monoclinic hafnium dioxide, Sc–H defect pair (Sc_Hf–H_i), charge +1, spin 1/2, about C1 symmetry, nucleus: Hf with 7 O at 2.02 to 2.26 Å, 2.15 Å from the atom with the most spin by DD-PBE0 on HSE06 geometries (remark: the isotropic part lacks core polarization) => ¹⁷⁷Hf Fermi contact hyperfine interaction -19.0 MHz, axial part (A∥ − A_iso)/2 of the ¹⁷⁷Hf hyperfine tensor -0.71 MHz